First-principles data

- Ba4Nb2O9 [No. 176], Sr replacing Ba (site 3 of 3), 1 in 8: HSE06 unit-cell parameter a 6.045 Å, c 16.53 Å, average of the 6 shortest interatomic distances from the doping site 2.540 Å, lattice volume change on a per-atom basis -1.046 %
- Hf2MoPtSi2 [No. 26], Sn replacing Si (site 1 of 2), 1 in 8: HSE06 substitutional energy 1.3 eV
- L12 TaRh3, Al replacing Rh, 8.33% Al: MS-PBEl D(E) averaged from about 0.4 eV below to about 0.4 eV above EF 0.459 states/eV per atom
- CaNbBi2O8 [No. 65], (0 1 0) face, 10.7 Å film: r2SCAN+D3(BJ) D(E) averaged from about 0.2 eV below to about 0.2 eV above EF 0.154 states/eV per atom
- Ca3Mg4 [P63/m]: MEAM (force field) lowest optical-branch frequency at the BZ center (negative for an imaginary mode) 49.01 1/cm
- gold [No. 229], (3 1 1) face, 12.2 Å film: r2SCAN+SOC (remark: doubtful: it includes the strain energy of another functional's geometry) surface energy γ 0.9 J m⁻² [lab value: Au (Fm-3m): mean surface energy = 1.4 J/m² (solid-vapor)]
- Mo4SSe6Te [No. 6], neutral Mo-site vacancy (site 3 of 4), 24-atom cell: GFN1-xTB (tight binding) (remark: doubtful: it relaxed to a cell whose proportions differ from the given one's by over 8%) computed widest band gap in the vicinity of the Fermi level 0.244 eV, computed gap between the highest occupied and lowest unoccupied levels 0.000 eV
- Sr2MgAg4Ga3 [No. 115], neutral Ga-site vacancy (4-fold site), 30-atom cell: PBEsol D(E) averaged from about 0.4 eV below to about 0.4 eV above EF 0.497 states/eV per atom